YNbPtZn (Pm) by PBE -> mean distance from the Pt site to its 5 nearest neighbours 2.721 Å